## sulfur diffusion along the CSL heterointerface of Cu(111) and Al-terminated α-phase Al2O3(0001), lattices matched 13:4 by surface cells, in-plane rotation 13.9°, Al2O3 lattice strained to fit by -4.2% and -4.2%
DFT (r2SCAN) results
remark: this method missed its lab check; an idealized interface; metastable, as the host can rebuild around the defect; the cell's two interfaces act on each other across the thin layer
E_segr vs the solute in its ground-state site in bulk Cu (<0 = bound): -1.33 eV

## S diffusion along the coincidence interface of Cu(111) with O-terminated α-quartz SiO2(0001), lattices matched 4:1 by surface cells, in-plane rotation 0°, SiO2 lattice strained to fit by 2.8% and 2.8%
DFT (r2SCAN) results
remark: this method missed its lab check; an idealized interface
E_segr vs the solute in its ground-state site in bulk Cu (<0 = bound): -1.21 eV

## C diffusion along the coincidence interface of Cu(111) with N-terminated WC-type TaN(0001), lattices matched 4:3 by surface cells, in-plane rotation 30°, TaN lattice strained to fit by -0.6% and -0.6%
RPBE results
remark: the same calculation in r2SCAN missed its lab check; an idealized interface
E_segr vs the solute in its ground-state site in bulk Cu (<0 = bound): -0.31 eV

## Mg at the Σ13 (431)[-111] symmetric tilt grain boundary in fcc Cu, 1.02 solute atoms per nm²
DFT (r2SCAN) results
remark: this method missed its lab check
lowest segregation energy E_seg,min with respect to the most stable solute site in bulk Cu (negative if bound): -0.76 eV

## O diffusion along the coherent interface of Cu(111) with two sheets of h-BN, matched at 1:1 surface cells, rotated by 0°, BN strained by 0.7% and 0.7%
rev-vdW-DF2 results
remark: the same calculation in r2SCAN missed its lab check; an idealized interface
E_segr vs the solute in its ground-state site in bulk Cu (<0 = bound): -1.84 eV

## O diffusion along the coincidence interface of Cu(111) with two sheets of graphene, graphene strained by -1.5% and -1.5% to fit a 12:13 surface-cell match at 16.1° rotation
RPBE+D4 results
remark: the same calculation in r2SCAN missed its lab check; an idealized interface
E_segr vs the solute in its ground-state site in bulk Cu (<0 = bound): -1.93 eV

## interfacial diffusion of Zn at the Cu(111)/Ti(0001) coincidence interface, 4:3 surface unit cells, twist angle 30°, in-plane strain in Ti of -0.6% and -0.6%
DFT (r2SCAN) results
remark: this method missed its lab check; an idealized interface
E_segr vs the solute in its ground-state site in bulk Cu (<0 = bound): -0.01 eV

## Al diffusion along the coincidence interface of Cu(111) with Ta-terminated trigonal Ta2N(0001), lattices matched 13:9 by surface cells, in-plane rotation 13.9°, Ta2N lattice strained to fit by -1.2% and -1.2%
DFT (PBEsol) results
remark: the same calculation in r2SCAN missed its lab check; an idealized interface
E_segr vs the solute in its ground-state site in bulk Cu (<0 = bound): -0.10 eV